Computed values

| crystal | space group | system | functional | result |
|---|---|---|---|---|
| Ga3NPAs | Imm2 | (100) surface, 3.7 Å film | HSE06 | E_vac − E_CBM 3.81 eV |
| Ta5RhPt4 | P4/mmm | neutral Pt-on-Rh antisite, 40-atom cell | r2SCAN+D3(BJ)-ATM | density of electronic states g(E) within roughly 0.4 eV on either side of the Fermi level 0.576 states/eV per atom |
| HfZrVN3 | Imm2 | (010) surface, 6.7 Å film | HSE06 | work function 2.02 eV |
| orthorhombic PtPd2Ni5 | No. 25 | neutral V_Pt defect, 32-atom cell, μ_i = μ_i(pure element) | r²SCAN | defect formation energy 1.82 eV |
| monoclinic Hg2MgCd5Te8 | No. 6 | - | GGA-PBEsol | calculated energy gap 0.24 eV |
| (100)-oriented tetragonal LuFe2Si2 surface | No. 139 | film 7.7 angstroms in thickness | GGA-PBEsol | mean distance to the closest neighbouring atom 2.362 angstrom; distance between the top and bottom atomic planes of the slab 6.144 angstrom; minimum nearest-neighbour distance 2.219 angstrom |
| In2S2Se | C2/c | (001) surface, 14.9 Å film | HSE06 | mean distance to the closest neighbouring atom 2.553 angstrom; distance between the top and bottom atomic planes of the slab 12.37 angstrom; minimum nearest-neighbour distance 2.446 angstrom |
| monoclinic IrRhP4 | No. 7 | - | SevenNet-l3i5 (machine-learned potential) | isotropic shear modulus μ (Hill approximation) 45.96 GPa; VRH Young's modulus 126.5 GPa; largest normal-mode wavenumber at the simulation cell's Brillouin-zone center 441.2 cm⁻¹; E_mix (ref. RhP2 and IrP2, both P21/c) -3.388 meV atom⁻¹; polycrystalline Poisson's ratio ν (Hill average) 0.376; longitudinal sound velocity v_l (polycrystalline) 5.541 km/s |